Simulation summary

glassy InSiTe (atomic ratio In:Si:Te = 17:22:61) | r²SCAN with HSE06's shift (remark: a learned potential made the glass) | n at 1550 nm: 3.044
glassy GeAsSbSe (atomic ratio Ge:As:Sb:Se = 18:8:12:62) | r²SCAN with HSE06's shift (remark: a learned potential made the glass) | n at 1550 nm: 2.682
glassy GeTeSe (atomic ratio Ge:Te:Se = 49:24:27) | r²SCAN with HSE06's shift (remark: a learned potential made the glass) | n at 1550 nm: 4.164
glassy GeSbTeSe (atomic ratio Ge:Sb:Te:Se = 22:10:29:39) | r²SCAN with HSE06's shift (remark: a learned potential made the glass) | n at 1550 nm: 3.210
amorphous Ge15Te72Se13 | r²SCAN with HSE06's shift (remark: a learned potential made the glass) | n at 1550 nm: 4.249
glassy GeTeS (atomic ratio Ge:Te:S = 21:17:62) | r²SCAN with HSE06's shift (remark: a learned potential made the glass) | n at 1550 nm: 2.339
amorphous Ag25Ge9Te66 | r²SCAN with HSE06's shift (remark: a learned potential made the glass) | n at 1550 nm: 5.129
glassy InAsTeSe (atomic ratio In:As:Te:Se = 17:31:29:23) | r²SCAN with HSE06's shift (remark: a learned potential made the glass) | n at 1550 nm: 3.578
glassy GaGeAsTe (atomic ratio Ga:Ge:As:Te = 6:11:17:66) | r²SCAN with HSE06's shift (remark: a learned potential made the glass) | n at 1550 nm: 4.212
glassy GeSiSeS (atomic ratio Ge:Si:Se:S = 12:6:61:21) | r²SCAN with HSE06's shift (remark: a learned potential made the glass) | n at 1550 nm: 2.310
glassy GePSeS (atomic ratio Ge:P:Se:S = 8:7:54:31) | r²SCAN with HSE06's shift (remark: a learned potential made the glass) | n at 1550 nm: 2.396
amorphous As26Ge13Se35S26 | r²SCAN with HSE06's shift (remark: a learned potential made the glass) | n at 1550 nm: 2.511
amorphous Si44Te38Se18 | r²SCAN with HSE06's shift (remark: a learned potential made the glass) | n at 1550 nm: 2.796
amorphous Ge16Sb13Se71 | r²SCAN with HSE06's shift (remark: a learned potential made the glass) | n at 1550 nm: 2.702
glassy GaGeSe (atomic ratio Ga:Ge:Se = 16:25:59) | r²SCAN with HSE06's shift (remark: a learned potential made the glass) | n at 1550 nm: 2.739
amorphous Ge30Sn7Te63 | r²SCAN with HSE06's shift (remark: a learned potential made the glass) | n at 1550 nm: 4.667
amorphous Sb33Te67 | r²SCAN with HSE06's shift (remark: a learned potential made the glass) | n at 1550 nm: 4.986
glassy GeAsSeS (atomic ratio Ge:As:Se:S = 46:11:31:12) | r²SCAN with HSE06's shift (remark: a learned potential made the glass) | n at 1550 nm: 3.635
glassy GeTeS (atomic ratio Ge:Te:S = 15:8:77) | r²SCAN with HSE06's shift (remark: a learned potential made the glass) | n at 1550 nm: 2.197
glassy GeAsSe (atomic ratio Ge:As:Se = 17:35:48) | r²SCAN with HSE06's shift (remark: a learned potential made the glass) | n at 1550 nm: 2.905
glassy SnSiTe (atomic ratio Sn:Si:Te = 11:15:74) | r²SCAN with HSE06's shift (remark: a learned potential made the glass) | n at 1550 nm: 4.117
amorphous Sb17Ge9Se74 | r²SCAN with HSE06's shift (remark: a learned potential made the glass) | n at 1550 nm: 2.899
amorphous Sb35Ge17Se48 | r²SCAN with HSE06's shift (remark: a learned potential made the glass) | n at 1550 nm: 3.705
glassy GeS (atomic ratio Ge:S = 23:77) | r²SCAN with HSE06's shift (remark: a learned potential made the glass) | n at 1550 nm: 2.051